Cd2HgSeTe2 (space group P3m1), (11-20) surface, 4.5 Å film by PBEsol → CBM depth below vacuum 3.7 eV